Simulation summary

r2SCAN meta-GGA predicts that an O atom (bonded to 1 In, 1 Ga and 2 Zn; 3.52 Å from the defect) at interstitial H (charge +1; as a hydroxyl; nearest metals Zn at 2.3 Å, Zn at 2.5 Å, Zn at 2.5 Å, In at 2.6 Å and In at 2.7 Å) in amorphous phase of In-Ga-Zn-O with 3:1:2 cation stoichiometry (remark: such values missed their lab check; a learned potential made the glass; the sign means little, as η is near 1) has a C_Q(¹⁷O) of -2.62 MHz and a quadrupole asymmetry parameter η of 0.95.

r2SCAN meta-GGA gives an O atom (bonded to 2 In and 2 Zn; 2.81 Å from the defect) at an O vacancy holding one H (charge -1; as H on metal; the missing O was bonded to 1 Ga and 2 Zn; nearest metals Ga at 1.8 Å, Zn at 2.1 Å, Zn at 2.6 Å, In at 2.9 Å and Ga at 3.1 Å) in low-density amorphous InGaZnO₄ (5.53 g/cm³) (remark: such values missed their lab check; a learned potential made the glass; the structure isn't a minimum in HSE06; it may ionize in a larger cell; metals trap two of the electrons, and in HSE06 such forms are almost never as stable as charge +1; includes a lasting rearrangement of the glass) a C_Q(¹⁷O) of -1.95 MHz and a quadrupole asymmetry parameter η of 0.19.